{"formula": "orthorhombic Ti4Zn3Ga", "sg": "Pmmm, No. 47", "case": "(001) surface plane", "xc": "r2SCAN meta-GGA", "surface energy γ [J/m²]": 1.75}
{"formula": "Cu2CdSiSe3S", "sg": "Cm", "case": "(111) surface", "xc": "r²SCAN+rVV10", "surface energy γ [J/m²]": 0.60}
{"formula": "tetragonal CaAg16Mg7Ge8O32", "sg": "I-4, No. 82", "case": "(101) surface plane", "xc": "r2SCAN meta-GGA", "remark": "may be polar", "surface energy γ [J/m²]": 0.90}
{"formula": "monoclinic Sc4Se2S3", "sg": "C2/m, No. 12", "case": "(201) surface plane", "xc": "r2SCAN meta-GGA", "surface energy γ [J/m²]": 0.58}
{"formula": "HfTi2N4", "sg": "Cmcm", "case": "(011) surface", "xc": "DFT (PBEsol)", "surface energy γ [J/m²]": 1.95}
{"formula": "orthorhombic SrPdGa3", "sg": "Cmcm, No. 63", "case": "(101) surface plane", "xc": "r2SCAN meta-GGA", "surface energy γ [J/m²]": 1.03}
{"formula": "cubic PdInSb", "sg": "F-43m, No. 216", "case": "(331) surface plane", "xc": "r2SCAN meta-GGA", "surface energy γ [J/m²]": 0.66}
{"formula": "monoclinic Cu7Au5", "sg": "C2/m, No. 12", "case": "(31-3) surface plane", "xc": "r2SCAN meta-GGA", "surface energy γ [J/m²]": 1.18}
{"formula": "monoclinic PZT 75/25", "sg": "Pm, No. 6", "case": "(021) surface plane", "xc": "r2SCAN meta-GGA", "surface energy γ [J/m²]": 0.99}
{"formula": "tetragonal lanthanum orthoniobate", "case": "(010) surface plane", "xc": "r2SCAN meta-GGA", "surface energy γ [J/m²]": 0.70}
{"formula": "tetragonal V4W3", "sg": "I4/mmm, No. 139", "case": "(110) surface plane", "xc": "r2SCAN meta-GGA", "surface energy γ [J/m²]": 3.03}
{"formula": "hexagonal LiSrP", "sg": "P6_3/mmc, No. 194", "case": "(10-12) surface plane", "xc": "r2SCAN meta-GGA", "surface energy γ [J/m²]": 0.82}
{"formula": "orthorhombic Na2SrI4", "sg": "Cmmm, No. 65", "case": "(201) surface plane", "xc": "r²SCAN+rVV10", "surface energy γ [J/m²]": 0.22}
{"formula": "tetragonal Mg2MnIr5B2", "sg": "P4/mbm, No. 127", "case": "(001) surface plane", "xc": "r2SCAN meta-GGA", "surface energy γ [J/m²]": 2.68}
{"formula": "NdMn3V4O12", "sg": "Im-3", "case": "(310) surface", "xc": "r2SCAN meta-GGA", "surface energy γ [J/m²]": 1.43}
{"formula": "BeGeSb2", "sg": "I-42d", "case": "(116) surface", "xc": "r²SCAN+rVV10", "surface energy γ [J/m²]": 0.87}
{"formula": "tetragonal Ba3Lu2O6", "sg": "I4/mmm, No. 139", "case": "(100) surface plane", "xc": "r2SCAN meta-GGA", "surface energy γ [J/m²]": 0.82}
{"formula": "rhombohedral DyBiTe3", "sg": "R3m, No. 160", "case": "(01-18) surface plane", "xc": "r²SCAN+rVV10", "surface energy γ [J/m²]": 0.49}
{"formula": "orthorhombic BaY2NiO5", "sg": "Immm, No. 71", "case": "(110) surface plane", "xc": "r2SCAN meta-GGA", "surface energy γ [J/m²]": 1.00}
{"formula": "hexagonal GdFeNi4", "sg": "P-6m2, No. 187", "case": "(20-21) surface plane", "xc": "r2SCAN meta-GGA", "surface energy γ [J/m²]": 1.95}
{"formula": "orthorhombic Ti13Pb3", "sg": "Pmm2, No. 25", "case": "(001) surface plane", "xc": "r2SCAN meta-GGA", "surface energy γ [J/m²]": 1.24}
{"formula": "orthorhombic ZrSn2", "sg": "Fddd, No. 70", "case": "(101) surface plane", "xc": "r2SCAN meta-GGA", "surface energy γ [J/m²]": 1.16}
{"formula": "SrCu3Sn4O12", "sg": "Im-3", "case": "(100) surface", "xc": "r2SCAN meta-GGA", "remark": "may be polar", "surface energy γ [J/m²]": 1.37}
{"formula": "cubic Ga8As7P", "sg": "F-43m, No. 216", "case": "(110) surface plane", "xc": "r2SCAN meta-GGA", "surface energy γ [J/m²]": 0.74}